Crystal, Symmetry, Method, Volume [Å³ per atom]
orthorhombic KCuF4, Cmcm, r2SCAN, 14.4
LiEu2RhN2, Pmmm, r2SCAN, 17.0
NdNiAs, P63/mmc, PBE, 19.8
monoclinic Li3LuI6, C2, r2SCAN+rVV10, 32.3